At the r2SCAN+rVV10 level, MoOF4 adsorbed on a full inhibitor layer of acetylacetone (enol) (bound by Hacac → C5H7O2* + ½ H2; 3.3 per nm²) on clean Mo(110) (supercell area of 1.54 nm²) (remark: not checked against measurements; the adsorbed precursor is ionized, so this holds only at about one per cell) shows an adsorption energy for molecular (undissociated) adsorption, negative if favourable of -1.36 eV.

According to HSE06-D3(BJ)//r2SCAN+rVV10, (benzene)(1,3-cyclohexadiene)ruthenium adsorbed on a full inhibitor layer of (dimethylamino)trimethylsilane (bound by SiMe3(NMe2) + H* → SiC3H9* + C2H7N; 2.8 per nm²) on amorphous SiO₂ with 4.1 OH per 100 Å² of surface (supercell area of 1.45 nm²) (remark: not checked against measurements; one patch of a glass that a learned potential made; the slab has a lower form) has an adsorption energy for molecular (undissociated) adsorption, negative if favourable of -0.68 eV.

At the rev-vdW-DF2//r2SCAN+rVV10 level, tetrakis(dimethylamido)hafnium adsorbed on a full inhibitor layer of iodoethane (bound by EtI → C2H5* + I*; 1.7 per nm²) on amorphous HfO2 with 6.7 OH per nm² (1.19 nm² cell) (remark: not checked against measurements; crowded by its periodic images; includes a rearrangement of the surface; one patch of a glass that a learned potential made) shows an adsorption energy for molecular (undissociated) adsorption, negative if favourable of -0.64 eV.

At the optB88-vdW//r2SCAN+rVV10 level, tricarbonyl(trimethylenemethane)ruthenium adsorbed on a full inhibitor layer of benzenethiol (bound by PhSH → C6H5S* + ½ H2; 5.4 per nm²), less one molecule per cell, on bare Cu(111) (1.48 nm² cell) (remark: not checked against measurements) shows an adsorption energy for molecular (undissociated) adsorption, negative if favourable of -0.55 eV.